DFT results

Y2O2(O2) (#152) by B3LYP → net magnetic moment 0.00 μB/atom
elemental nitrogen (N) (#136) by r2SCAN+rVV10 → net magnetic moment 0.00 μB/atom
LaSc26Bi13 (#99) by r2SCAN+rVV10 (remark: the magnetic order is undecided) → net magnetic moment 0.19 μB/atom
MgVO2 (Fd-3m) by r2SCAN → net magnetic moment 0.00 μB/atom
Tc4N (C2/m) by r2SCAN → net magnetic moment 0.00 μB/atom
Y8CN3 (#166) by r2SCAN+rVV10 → net magnetic moment 0.00 μB/atom
Pb3BiGaZrTi2O12 (P42mc) by r2SCAN → net magnetic moment 0.00 μB/atom
Zr3P (#82) by r2SCAN → net magnetic moment 0.00 μB/atom
PbGa4O8 (#12) by r2SCAN+rVV10 → net magnetic moment 0.00 μB/atom
HfTi2W (#216) by r2SCAN → net magnetic moment 0.39 μB/atom
Fe6P2H (#225) by r2SCAN → net magnetic moment 1.89 μB/atom
ScCoNi2Be2 (#65) by r2SCAN → net magnetic moment 0.20 μB/atom
Pa2HfSiN2 (#194) by r2SCAN → net magnetic moment 0.00 μB/atom
Cd28O5S23 (P-4m2) by r2SCAN+rVV10 → net magnetic moment 0.00 μB/atom
ordered Mg0.5Hg0.5Te (#122) by r2SCAN+rVV10 → net magnetic moment 0.00 μB/atom
ZrSb (#194) by r2SCAN → net magnetic moment 0.00 μB/atom
Ti2Ge (#140) by r2SCAN → net magnetic moment 0.00 μB/atom
Ta6Pt8Be15 (#225) by r2SCAN → net magnetic moment 0.00 μB/atom
HfTiReAl (#216) by r2SCAN → net magnetic moment 0.00 μB/atom
Mg2HfN2 (P-3m1) by vdW-DF-cx → net magnetic moment 0.00 μB/atom
LiSi2N3 (#169) by r2SCAN → net magnetic moment 0.00 μB/atom
Zr6Re6AlSi5 (#189) by r2SCAN → net magnetic moment 0.00 μB/atom
PtAlSbO6 (#102) by r2SCAN → net magnetic moment 0.00 μB/atom
ordered Hf0.25Ti0.75N (#65) by r2SCAN → net magnetic moment 0.00 μB/atom
Tl2Ge2O7 (#227) by r2SCAN → net magnetic moment 0.00 μB/atom
Ta7C3 (#147) by r2SCAN → net magnetic moment 0.00 μB/atom
La3CuO6 (#10) by r2SCAN+U → net magnetic moment 0.00 μB/atom
PdHfO4 (#30) by r2SCAN → net magnetic moment 0.00 μB/atom
MgZr3N (#221) by BEEF-vdW → net magnetic moment 0.00 μB/atom
Ta2Ni3Be (#194) by r2SCAN (remark: the magnetic order is undecided) → net magnetic moment 0.20 μB/atom
PdSn4O10 (Pmn21) by r2SCAN → net magnetic moment 0.00 μB/atom
Hf2Ti3ZnB8 (#166) by r2SCAN → net magnetic moment 0.00 μB/atom